ZnTa2C in P-3m1, No. 164 by PBEsol -> crystal density 13.04 g/cc, formation energy ΔE_cp relative to the most competing phases 44 meV/atom, total density of states (TDOS) at E_F 0.40 per eV per atom
CrGa3O6 in I-4m2, No. 119 by r2SCAN+U -> crystal density 5.64 g/cc, formation energy ΔE_cp relative to the most competing phases 13 meV/atom
AlCu5PdAs2 in R3m, No. 160 by r2SCAN -> crystal density 7.21 g/cc, formation energy ΔE_cp relative to the most competing phases 115 meV/atom, cohesion energy 3.78 eV/atom, total density of states (TDOS) at E_F 0.29 per eV per atom
Ta2Al3Gd4TlO16 in P21/c, No. 14 by r2SCAN+rVV10 -> crystal density 8.18 g/cc, formation energy ΔE_cp relative to the most competing phases 29 meV/atom, cohesion energy 6.97 eV/atom
AcRaS2 in R-3m, No. 166 by r2SCAN -> crystal density 6.77 g/cc, formation energy ΔE_cp relative to the most competing phases 16 meV/atom, cohesion energy 4.99 eV/atom, total density of states (TDOS) at E_F 0.39 per eV per atom
CoZnP2S6 in P21, No. 4 by r2SCAN+rVV10 -> crystal density 3.24 g/cc, formation energy ΔE_cp relative to the most competing phases 39 meV/atom, cohesion energy 3.67 eV/atom
Ir4SiTe7 in R3, No. 146 by r2SCAN -> crystal density 10.69 g/cc, formation energy ΔE_cp relative to the most competing phases 84 meV/atom, cohesion energy 4.40 eV/atom, total density of states (TDOS) at E_F 0.55 per eV per atom
HfEu2N3 in P-3m1, No. 164 by r2SCAN -> crystal density 10.05 g/cc, formation energy ΔE_cp relative to the most competing phases 26 meV/atom, cohesion energy 5.72 eV/atom, total density of states (TDOS) at E_F 0.74 per eV per atom
Al2Zr6Mg2Na2N3 in P-3m1, No. 164 by r2SCAN -> crystal density 4.26 g/cc, formation energy ΔE_cp relative to the most competing phases 78 meV/atom, cohesion energy 4.97 eV/atom, total density of states (TDOS) at E_F 0.34 per eV per atom
Zr2GeAs in Cmcm, No. 63 by r2SCAN -> crystal density 6.99 g/cc, formation energy ΔE_cp relative to the most competing phases 46 meV/atom, cohesion energy 5.59 eV/atom, total density of states (TDOS) at E_F 0.52 per eV per atom
HfNb2C3 in P-3m1 by r2SCAN -> crystal density 9.52 g/cc, formation energy ΔE_cp relative to the most competing phases -3 meV/atom, cohesion energy 7.81 eV/atom, total density of states (TDOS) at E_F 0.26 per eV per atom
ordered W0.25Mo0.75N in P63mc, No. 186 by PBEsol -> crystal density 11.11 g/cc, formation energy ΔE_cp relative to the most competing phases 36 meV/atom, total density of states (TDOS) at E_F 0.38 per eV per atom